Task: estimate the r2SCAN+rVV10 result for monoclinic BiCuO₆V (P2₁/m) (remark: the magnetic order is undecided).
Answer: magnetic moment 0.11 μ_B/atom

Q: What does r2SCAN+U give for trigonal CoFeIn₂O₆ (P3m1) (remark: the magnetic order is undecided)?
A: The largest local moment is 3.85 Bohr magnetons and the magnetisation μ0M is 0.00 T.